formula; symmetry; system; theory; remark; result; experiment
CoPd; Pm; shear strain of +4.5% between the [001] and [010] directions; PBEsol; -; magnetization M 1.1 Bohr magnetons per atom; unstrained CoPd (Fm-3m): saturation moment per atom 1.16 μB (extrapolated to 0 K and infinite field, magnetic induction)
MgSnO3 (magnesium metastannate); R3c; at p = 5 GPa; r²SCAN+D3(BJ)-ATM+SOC; -; ΔH relative to R32 -20.55 meV per atom; -
PdAs2 (palladium diarsenide); I4/mmm; ε_biax = -1.2% in the (001) plane; vdW-DF-cx; without LO-TO splitting; highest Γ-point phonon frequency 163 cm-1; -
Al3AsSb2; Imm2; +1.6% biaxial strain in the (001) plane; LDA; -; V/N 27 A^3/atom; -
ordered AlAs0.5Sb0.5; P3m1; -; PET-OMat-S (machine-learned potential); -; "GH 32.05 GPa; E_Hill 81.02 GPa; elastic stiffness c11 103.4 GPa; elastic stiffness c12 38.51 GPa; elastic stiffness c13 28.59 GPa; elastic stiffness c33 116.7 GPa"; -
O6Pb2SnZr; P4/mmm; -; PBEsol; -; V/N 14 A^3/atom; -
Ni2AgSn; Fm-3m; -; PET-OMat-S (machine-learned potential); -; V/N 15 A^3/atom; -
simple cubic Bi; Pm-3m; -; PBEsol; -; "electronic density of states near the Fermi level (within about 0.2 eV) 0.535 states/eV per atom; Fermi-surface average of vF 17.17 10⁵ m/s"; -